First-principles data

r2SCAN with semicore states predicts that an In atom (bonded to 5 O at 2.05 to 2.19 Å) in amorphous InGaZnO4 (a-InGaZnO4) (quenched, defect-free, sample ID 3) (remark: such values missed their lab check, which had only other elements; a learned potential made the glass; the sign means little, as η is near 1) has a ¹¹⁵In quadrupolar coupling constant C_Q of 136 MHz.

r²SCAN predicts that an In atom (neighbours O at 2.14, 2.15, 2.20, 2.25 and 2.26 Å; H at 1.78 Å; nearest metal Zn at 3.00 Å; 1.78 Å from the defect) at interstitial H (charge -1; as H on metal; nearest metals In at 1.8 Å, Ga at 2.2 Å, Zn at 2.3 Å, In at 3.1 Å and In at 3.3 Å) in amorphous In-Ga-Zn oxide (In:Ga:Zn = 3:1:2) (remark: such values missed their lab check, which had only other elements; a learned potential made the glass; usually not the lowest form at this charge) has a ¹¹⁵In quadrupolar coupling constant C_Q of -234 MHz and a ηQ of 0.63.

HSE06 on r2SCAN geometries predicts that an In atom (bonded to 5 O; to 6 O without the defect; 2.36 Å from the defect) at an O vacancy holding one H (charge -1; as H on metal; the missing O was bonded to 3 In; nearest metals In at 1.5 Å, In at 2.1 Å, In at 2.4 Å, Zn at 2.4 Å and In at 3.6 Å) in amorphous In-Zn oxide (In:Zn = 2:1) (remark: such values missed their lab check, which had only other elements; a learned potential made the glass; it may ionize in a larger cell; metals trap two of the electrons, and in HSE06 such forms are almost never as stable as charge +1; includes a lasting rearrangement of the glass) has a ¹¹⁵In quadrupolar coupling constant C_Q of -396 MHz.

HSE06 on r2SCAN geometries predicts that an In atom (bonded to 5 O; to 6 O without the defect; 2.69 Å from the defect) at an O vacancy holding two H (charge +2; as one H on metal and a hydroxyl; the missing O was bonded to 2 In and 2 Ga; nearest metals Ga at 2.0 Å, In at 2.2 Å, Ga at 2.2 Å, In at 2.7 Å and Ga at 3.4 Å) in amorphous In-Ga mixed oxide with a molar In-to-Ga ratio of 3:1 (remark: such values missed their lab check, which had only other elements; a learned potential made the glass; the sign means little, as η is near 1) has a ¹¹⁵In quadrupolar coupling constant C_Q of 271 MHz.

LAK on r2SCAN geometries predicts that an In atom (bonded to 6 O; 3.23 Å from the defect) at an O vacancy holding one H (charge +1; as H on metal; the missing O was bonded to 1 In and 2 Ga; nearest metals Ga at 1.8 Å, In at 2.0 Å, Ga at 2.7 Å, Ga at 3.0 Å and In at 3.2 Å) in amorphous In-Ga mixed oxide with a molar In-to-Ga ratio of 1:1 (remark: such values missed their lab check, which had only other elements; a learned potential made the glass) has a ¹¹⁵In quadrupolar coupling constant C_Q of 179 MHz.

LAK on r2SCAN geometries predicts that an In atom (bonded to 5 O; 2.94 Å from the defect) at interstitial H (charge +1; as a hydroxyl; nearest metals In at 2.5 Å, In at 2.7 Å, Zn at 2.8 Å, In at 2.9 Å and In at 3.0 Å) in amorphous In-Ga-Zn oxide (In:Ga:Zn = 5:1:3) (remark: such values missed their lab check, which had only other elements; a learned potential made the glass) has a ¹¹⁵In quadrupolar coupling constant C_Q of -161 MHz.

r²SCAN gives an In atom (bonded to 5 O at 2.11 to 2.17 Å) in amorphous In-Zn oxide (In:Zn = 5:1) (defect-free, quenched sample 2) (remark: such values missed their lab check, which had only other elements; a learned potential made the glass) a ¹¹⁵In quadrupolar coupling constant C_Q of -166 MHz and a ηQ of 0.82.

LAK on r2SCAN geometries predicts that an In atom (bonded to 6 O at 2.08 to 2.38 Å) in amorphous phase of In-Ga-Zn-O with 2:1:1 cation stoichiometry (quenched, defect-free, sample ID 1) (remark: such values missed their lab check, which had only other elements; a learned potential made the glass) has a ¹¹⁵In quadrupolar coupling constant C_Q of 204 MHz.

HSE06 on r2SCAN geometries gives an In atom (bonded to 6 O; 3.12 Å from the defect) at interstitial H (charge -1; as a hydroxyl; nearest metals In at 2.6 Å, Ga at 2.6 Å, Ga at 2.8 Å, In at 2.8 Å and In at 3.1 Å) in amorphous phase of In-Ga-Zn-O with 10:1:1 cation stoichiometry (remark: such values missed their lab check, which had only other elements; a learned potential made the glass; it may ionize in a larger cell; metals trap two of the electrons, and in HSE06 such forms are almost never as stable as charge +1; includes a lasting rearrangement of the glass) a ¹¹⁵In quadrupolar coupling constant C_Q of 139 MHz.

HSE06 on r2SCAN geometries gives an In atom (with a share of the trapped electrons; neighbours O at 2.10, 2.16 and 2.23 Å; nearest metal Zn at 2.56 Å; 3.57 Å from the defect) at interstitial H (charge -1; as a hydroxyl; nearest metals In at 2.2 Å, Zn at 2.4 Å, Zn at 2.5 Å, In at 2.5 Å and In at 2.9 Å) in amorphous phase of In-Ga-Zn-O with 5:1:6 cation stoichiometry (remark: such values missed their lab check, which had only other elements; a learned potential made the glass; metals trap two of the electrons, and in HSE06 such forms are almost never as stable as charge +1; includes a lasting rearrangement of the glass) a ¹¹⁵In quadrupolar coupling constant C_Q of -424 MHz and a ηQ of 0.49.

r2SCAN with semicore states gives an In atom (bonded to 6 O at 2.10 to 2.27 Å) in amorphous In2O3 (defect-free, quenched sample 2) (remark: such values missed their lab check, which had only other elements; a learned potential made the glass; the sign means little, as η is near 1) a ¹¹⁵In quadrupolar coupling constant C_Q of -161 MHz.

LAK on r2SCAN geometries gives an In atom (bonded to 5 O; 3.32 Å from the defect) at interstitial H (charge -1; as H on metal; nearest metals In at 1.9 Å, In at 2.0 Å, Zn at 3.1 Å, Zn at 3.2 Å and In at 3.3 Å) in amorphous phase of In-Ga-Zn-O with 2:1:2 cation stoichiometry (remark: such values missed their lab check, which had only other elements; a learned potential made the glass; the structure isn't a minimum in HSE06; usually not the lowest form at this charge) a ¹¹⁵In quadrupolar coupling constant C_Q of 271 MHz.

r²SCAN predicts that an In atom (with a share of the trapped electrons; neighbours O at 2.10, 2.18 and 2.40 Å; H at 2.11 Å; nearest metal In at 2.82 Å; 1.4 Å from the defect) at an O vacancy holding one H (charge -1; as H on metal; the missing O was bonded to 2 In and 1 Ga; nearest metals In at 1.4 Å, In at 1.9 Å, Ga at 2.2 Å, In at 3.4 Å and In at 3.4 Å) in amorphous In-Ga mixed oxide with a molar In-to-Ga ratio of 2:1 (remark: such values missed their lab check, which had only other elements; a learned potential made the glass; metals trap two of the electrons, and in HSE06 such forms are almost never as stable as charge +1) has a ¹¹⁵In quadrupolar coupling constant C_Q of -349 MHz and a ηQ of 0.53.

r2SCAN with semicore states predicts that an In atom (bonded to 5 O at 2.03 to 2.21 Å) in amorphous In-Zn mixed oxide with a molar In-to-Zn ratio of 1:1 (quenched, defect-free, sample ID 2) (remark: such values missed their lab check, which had only other elements; a learned potential made the glass; the sign means little, as η is near 1) has a ¹¹⁵In quadrupolar coupling constant C_Q of 221 MHz.

HSE06 on r2SCAN geometries gives an In atom (bonded to 5 O; 2.33 Å from the defect) at an O vacancy (charge 0; the missing O was bonded to 3 In; nearest metals In at 1.8 Å, In at 1.9 Å, In at 2.3 Å, Zn at 3.1 Å and Zn at 3.2 Å) in amorphous In-Zn oxide (In:Zn = 1:5) (remark: such values missed their lab check, which had only other elements; a learned potential made the glass; the sign means little, as η is near 1) a ¹¹⁵In quadrupolar coupling constant C_Q of -308 MHz.

r²SCAN gives an In atom (bonded to 6 O; 3.94 Å from the defect) at an O vacancy (charge 0; the missing O was bonded to 3 In and 1 Zn; nearest metals Zn at 1.9 Å, In at 2.0 Å, In at 2.1 Å, In at 2.3 Å and In at 3.7 Å) in amorphous phase of In-Ga-Zn-O with 4:1:1 cation stoichiometry (remark: such values missed their lab check, which had only other elements; a learned potential made the glass; it may ionize in a larger cell) a ¹¹⁵In quadrupolar coupling constant C_Q of -293 MHz and a ηQ of 0.83.

LAK on r2SCAN geometries gives an In atom (bonded to 5 O at 2.04 to 2.20 Å) in amorphous phase of In-Ga-Zn-O with 4:2:3 cation stoichiometry (quenched, defect-free, sample ID 1) (remark: such values missed their lab check, which had only other elements; a learned potential made the glass) a ¹¹⁵In quadrupolar coupling constant C_Q of -129 MHz.

LAK on r2SCAN geometries gives an In atom (bonded to 6 O; to 5 O without the defect; 3.57 Å from the defect) at interstitial H (charge -1; as a hydroxyl; nearest metals Zn at 2.4 Å, Ga at 2.5 Å, In at 2.7 Å, In at 2.7 Å and In at 2.7 Å) in amorphous In-Ga-Zn oxide (In:Ga:Zn = 2:1:3) (remark: such values missed their lab check, which had only other elements; a learned potential made the glass; metals trap two of the electrons, and in HSE06 such forms are almost never as stable as charge +1; includes a lasting rearrangement of the glass) a ¹¹⁵In quadrupolar coupling constant C_Q of -71 MHz.

HSE06 on r2SCAN geometries gives an In atom (bonded to 5 O; 3.90 Å from the defect) at an O vacancy holding two H (charge 0; as two H on metals; the missing O was bonded to 1 In and 2 Ga; nearest metals Ga at 1.8 Å, In at 2.1 Å, Ga at 2.5 Å, Zn at 3.3 Å and Ga at 3.4 Å) in amorphous phase of In-Ga-Zn-O with 2:3:1 cation stoichiometry (remark: such values missed their lab check, which had only other elements; a learned potential made the glass) a ¹¹⁵In quadrupolar coupling constant C_Q of 225 MHz.

r²SCAN gives an In atom (with a share of the trapped electrons; neighbours O at 2.08, 2.11 and 2.12 Å; nearest metal In at 2.76 Å; 3.77 Å from the defect) at interstitial H (charge -1; as a hydroxyl; nearest metals Zn at 2.4 Å, Zn at 2.4 Å, Ga at 3.1 Å, In at 3.4 Å and Ga at 3.4 Å) in amorphous In-Ga-Zn oxide (In:Ga:Zn = 1:1:4) (remark: such values missed their lab check, which had only other elements; a learned potential made the glass; metals trap two of the electrons, and in HSE06 such forms are almost never as stable as charge +1) a ¹¹⁵In quadrupolar coupling constant C_Q of -198 MHz and a ηQ of 0.70.

HSE06 on r2SCAN geometries gives an In atom (bonded to 5 O; 3.71 Å from the defect) at an O vacancy (charge 0; the missing O was bonded to 2 In and 1 Ga; nearest metals In at 1.7 Å, In at 1.8 Å, Ga at 2.4 Å, In at 3.0 Å and Ga at 3.4 Å) in amorphous phase of In-Ga-Zn-O with 3:2:1 cation stoichiometry (remark: such values missed their lab check, which had only other elements; a learned potential made the glass) a ¹¹⁵In quadrupolar coupling constant C_Q of -298 MHz.